{"formula": "Ru(0001) (clean surface)", "case": "MoO2Cl2 adsorbed on a full inhibitor layer of aniline (bound by aniline → C6H6N* + ½ H2; 1.9 per nm²), less one molecule per cell,, supercell area of 1.57 nm²", "xc": "r2SCAN+rVV10", "shortest adsorbate–surface Cl–Ru distance (Cl of the adsorbate, Ru of the surface) [Å]": 2.41, "shortest adsorbate–surface O–Ru distance (O of the adsorbate, Ru of the surface) [Å]": 2.04, "shortest adsorbate–surface Mo–Ru distance (Mo of the adsorbate, Ru of the surface) [Å]": 2.48, "height of the precursor Mo atom above the topmost heavy atom of the undisturbed layer [Å]": 0.0, "net molecular charge in the adsorbed state (Bader partitioning) [e]": -1.00}